Computed values

Crystal, Symmetry, Case, Theory, Remark, Result, measured
FeMn2Ge (110) surface, F-43m, thickness t = 6.0 Å, DFT-PBEsol, doubtful, density of states within about 0.2 eV of the Fermi level 1.083 states/eV per atom; spin polarisation near the Fermi level 10.89 %; largest spin moment on one atom 3.001 μB, -
Na3H2I (100) surface, Immm, thickness t = 8.6 Å, WC, doubtful: it includes the strain energy of another functional's geometry, surface energy 0.27 J/m², -
Al13Ge2P10Sb5, C2, distant dopant pair, DFT-PBEsol, -, interaction energy of the pair (negative for attraction) -0.185 eV, -
PbSnNi4Yb2, P4/mmm, -, PET-OMat-S (machine-learned potential), -, energy of formation -0.26 eV per atom, -
InPd6Mn, P4/mmm, "neutral Mn vacancy, 32-atom supercell, referenced to the pure elements", DFT-PBEsol, -, defect formation energy 2.44 eV, -
FeTiP, P-62m, "S-for-P substitution (next to 3 Fe and 6 Ti), on 1 of 9 sublattice sites", PBEsol+DMFT, -, largest lasting moment of a d shell in the paramagnet 0.398 μB; largest instantaneous moment of a d shell 1.736 μB, -
TiHoGe (001) surface, P4/nmm, thickness t = 7.6 Å, PBEsol+U, -, net moment 1.29 μB per atom, -
PbAt2, C2/m, "Br-for-At substitution, on 1 of 24 sublattice sites", PET-MAD-S 1.6 (machine-learned potential), doubtful: it includes the strain energy of another functional's geometry, substitution energy -0.58 eV, -
Ni3Zr2Hf2As8, P-4m2, -, DFT-PBEsol, -, bulk modulus 140 GPa, -
sodium superoxide (110) surface, Pa-3, thickness t = 7.7 Å, DFT (r2SCAN), -, ionization potential 4.07 eV, -
Co3PdNi2, P3m1, "(11-20) surface, 3.8 Å film", r²SCAN+rVV10, -, net moment 1.34 μB per atom, -
RuIrCo3, -, "(010) film, about 7 Å thick (on the ordered crystal's own axes), with Mn for the outermost Co", DFT-PBEsol, doubtful, work function 4.64 eV, -
ScNbGe, I4/mmm, "neutral Ge-on-Sc antisite, 30-atom cell", BEEF-vdW, -, density of states within about 0.4 eV of the Fermi level 0.777 states/eV per atom, -
SbAs3N4O4, P1, -, DFT (LDA), doubtful: it includes the strain energy of another functional's geometry, energy of formation -0.28 eV per atom, -
RhSr2BaO5, Immm, -, r²SCAN+D3(BJ)-ATM, -, volume 15.0 Å³ per atom, -
BaAs3 (110) surface, P2_1/c, thickness t = 9.9 Å, r²SCAN+D3(BJ)-ATM, -, work function 3.41 eV, -
ScCoTiSi2, C2/m, "Fe substituting for Co, 1 in 6", DFT (LDA), doubtful: it includes the strain energy of another functional's geometry, substitution energy 0.31 eV, -
AlFeNaH6, P312, "neutral F interstitial, 72-atom supercell, referenced to the pure elements", DFT (r2SCAN), -, defect formation energy -3.17 eV, -
CdMg2S2Se (010) surface, Cmc2_1, thickness t = 10.7 Å, SCAN, doubtful: it includes the strain energy of another functional's geometry, surface energy 0.54 J/m², -
Zn2Ir4TiHf, P4/mmm, "neutral Hf vacancy, 32-atom supercell, referenced to the pure elements", hybrid DFT (HSE06), doubtful: it includes the strain energy of another functional's geometry, defect formation energy 6.10 eV, -
Al4Ba7Ge9, Fmm2, "Hg-for-Al substitution (4-fold site), on 1 of 8 sublattice sites", DFT (r2SCAN), -, lattice constant a 10.41 Å; lattice constant b 26.04 Å; lattice constant c 8.682 Å; mean distance from the doped site to its 4 nearest neighbours 2.704 Å; change in volume per atom 0.853 %, -
Ag3ICl2Br6, C2/m, -, DFT (r2SCAN), -, density 4.698 g/cm³; mean distance to the nearest neighbour 2.612 Å; lattice constant a 7.442 Å; lattice constant b 12.33 Å; lattice constant c 7.731 Å; β of the conventional cell 94.28 °, -
Ce5Si3, I4/mcm, -, DFT-PBEsol, -, lattice constant a 7.636 Å; lattice constant c 12.57 Å, "a = 7.89, c = 13.77 Å"
CoCu2Br4, I-42m, -, hybrid DFT (HSE06), -, net moment 0.43 μB per atom, -
W3NbSSe7, Pm, "neutral Se-on-W antisite defect (site 2 of 3), 24-atom supercell", rVV10, -, density of states within about 0.4 eV of the Fermi level 0.496 states/eV per atom, -
GaFeHf4, P4/mcc, -, DFT (r2SCAN), -, density of states within about 0.4 eV of the Fermi level 0.944 states/eV per atom, -
Ta3Si2, P4/mbm, "neutral Ta vacancy (6-fold site), 30-atom supercell", DFT-PBEsol, -, density of states within about 0.4 eV of the Fermi level 0.424 states/eV per atom, -
tantalum arsenide, I4_1md, "Pb-for-As substitution, on 1 of 18 sublattice sites", SCAN+rVV10, doubtful: it includes the strain energy of another functional's geometry, substitution energy 3.13 eV, -
wurtzite indium antimonide, -, "Te-for-In substitution, Te doping level: 5.56%", DFT (r2SCAN), -, lattice constant a 4.651 Å; lattice constant c 7.634 Å; mean distance from the doped site to its 4 nearest neighbours 3.054 Å; change in volume per atom 1.521 %, -
Pd2ScY, P4/mmm, -, DFT-PBEsol, -, energy of formation -0.87 eV per atom, -
InScN2, Pmc21, "neutral In vacancy, 32-atom cell", DFT (r2SCAN), -, mean outward shift of the defect site's first shell of neighbours 0.182 Å; largest shift of a host atom 0.210 Å, -
Ir4TiLa2Ge3, P-4m2, "neutral Ir vacancy (site 2 of 3), 30-atom supercell, referenced to the pure elements", DFT-PBEsol, -, defect formation energy 1.76 eV, -